According to PBEsol ΔSCF on r2SCAN geometries, S replacing O paired with S replacing O in monoclinic HfO2 (P21/c) (charge 0, on the O site with 3 Hf at 2.04 to 2.14 Å, atom: S with 5 Hf at 2.39 to 3.25 Å, 7 O at 2.72 to 3.02 Å and 1 S at 2.92 Å, part of the defect) (remark: such values missed their lab check, which had only other elements) has a ΔEB(S 2p) relative to S_O (q = 0) of 0.08 eV.
At the HSE06 ΔSCF on r2SCAN geometries level, Al on Zn's site next to Na on Zn's site in zinc-blende ZnS (F-43m) (charge 0, atom: S with 1 Al at 2.22 Å, 2 Zn at 2.34 Å and 1 Na at 2.58 Å, 2.2 Å from the defect) (remark: such values missed their lab check, which had only other elements) shows a S 2p core-level shift (CLS) referenced to the ideal bulk crystal of -0.05 eV.
At the HSE06 ΔSCF on r2SCAN geometries level, a substitutional Mg dopant paired with a substitutional S dopant in cubic C (Fd-3m) (charge 0, atom: S with 3 C at 1.74 Å and 1 Mg at 2.15 Å, part of the defect) (remark: such values missed their lab check, which had only other elements; one k-point can split like atoms by about 0.3 eV) shows a ΔEB(S 2p) relative to S_C (q = +2) of -4.71 eV.